Computed values

formula & space group & system & theory & remark & surface energy per unit area [J m-2] & measured \\
\hline
α-MoSi2 & I4/mmm & (001) surface, 7.8 Å film & LDA & doubtful: it includes the strain energy of another functional's geometry & 2.71 & - \\
hexagonal GST124 & R$\bar{3}$m, No. 166 & (10$\bar{1}$1) face, 3.7 Å thin film & r2SCAN & doubtful: it includes the strain energy of another functional's geometry & 0.34 & - \\
quartz-type germania & - & (0001) face, 11.5 Å thin film & SevenNet-l3i5 (machine-learned potential) & - & 0.41 & - \\
MgZnO2 & P4/mmm & (110) surface, 10.6 Å film & MACE-MPA-0 (machine-learned potential) & - & 0.67 & - \\
GaIn$_2$PSb$_2$ & Imm2, No. 44 & (010) face, 13.3 Å thin film & SCAN & doubtful: it includes the strain energy of another functional's geometry & 0.49 & - \\
GeSiO4 & P21 & (100) surface, 13.2 Å film & PBE & - & 1.39 & - \\
Pd & Fm-3m & (110) surface, 11.0 Å film & PET-OMAD-S (machine-learned potential) & - & 1.91 & Pd (fcc, Fm-3m): mean surface energy 2.1 J/m² \\
CoMnP & Pnma, No. 62 & (010) face, 5.1 Å thin film & PBEsol & - & 2.51 & - \\
dimolybdenum carbide & Pbcn, No. 60 & (010) face, 6.1 Å thin film & PBE & - & 2.99 & - \\
monoclinic hafnia & P2$_1$/c, No. 14 & (001) face, 5.3 Å thin film & PET-MAD-S 1.6 (machine-learned potential) & - & 1.48 & - \\
RuFe2Ni & P4/mmm & (110) surface, 8.4 Å film & PBE & - & 2.00 & - \\
ZnMg$_2$O$_3$ & P$\bar{3}$m1, No. 164 & (10$\bar{1}$0) face, 10.4 Å thin film & PBEsol & - & 2.69 & - \\